formula, symmetry, system, functional, remark, result
bare Ru(0001), -, "ordered monolayer of the carboxylic acid C12H24O2 (R-COOH → RCOO* + ½ H2, R = undecyl), 4.54 molecules per nm², 2 per cell", BEEF-vdW on rev-vdW-DF2 geometries, not checked against measurements, "reaction energy per molecule (from the uncoated surface and the gas, negative if favourable) -1.64 eV; work function of the uncoated surface 5.23 eV"
the gas-phase dissociation MoBr(CO)2⁺ → Mo(CO)2 + Br⁺, -, -, ωB97M-V//ωB97X-D3(BJ), not checked against measurements; a ground state's spin is unsure, dissociation energy at 0 K 7.76 eV
Wulff shape of non-polar orthorhombic (Pbcn) HfO2, -, "with water at a chemical potential of -1.5 eV from a free molecule's energy at 0 K, built from the faces (001), (010), (011), (100), (101), (110), (111)", r²SCAN+rVV10, not checked against measurements, area share of the (110) faces 28 %; area share of the (111) faces 57 %; area share of the (100) faces 2 %; area share of the (001) faces 9 %; area share of the (010) faces 4 %; area share of the (011) faces 0.0 %
isolated system of one neutral titanium atom and one neutral xenon atom, -, "lowest state found, E_int/Vnn, with Vnn the nuclear repulsion energy", scalar-relativistic r²SCAN, not checked against measurements; r2SCAN's free Ti atom has a configuration that isn't the lowest in CCSD(T), screening function (1 Å apart) 0.0109; screening function (1.1 Å apart) 0.00811; screening function (1.2 Å apart) 0.00601; screening function (1.3 Å apart) 0.00456; screening function (1.4 Å apart) 0.00345; screening function (1.5 Å apart) 0.00261
the aqueous cleavage of the Si-Si bond of SiF-Si under the dimer of a nine-atom cage cut from Si(100) and capped with H (a cluster model of silicon) by OH⁻, -, "3 further explicit waters, etchant at 1 mol/L, associative path", LC-ωPBE-D3(BJ)/SMD//B3LYP-D4, this method missed its lab check, "Gibbs energy barrier at 25 °C (largest rise from the reactants or any minimum reached first) 43.6 kJ/mol; log10 of the Eyring rate per bond in s⁻¹ (25 °C, 1 mol/L of etchant) 5.2"
"gas-phase ion-pair formation e⁻ + 1,3,5-C6H3F3 → C6H2F3⁺ (SMILES Fc1[c]c(F)cc(F)c1) + H⁻ + e⁻", -, "parent molecule: 1,3,5-trifluorobenzene", B2GP-PLYP-D3(BJ)//ωB97X-D3(BJ), not checked against measurements, thermochemical threshold energy at 0 K 14.06 eV
amorphous In-Zn-O with In:Zn = 1:2, -, "Zn atom (bonded to 4 O at 1.96 to 2.09 Å), melt-quench model no. 1, without defects", r2SCAN, such values missed their lab check; a learned potential made the glass, quadrupole coupling C_Q of ⁶⁷Zn 16.7 MHz; field-gradient asymmetry η 0.39
zinc-blende GaAs, F-43m, "Se-on-As substitution, in the q = +1 charge state", r2SCAN, -, on-site force constant of Se (in any direction) 7.5 eV/Å²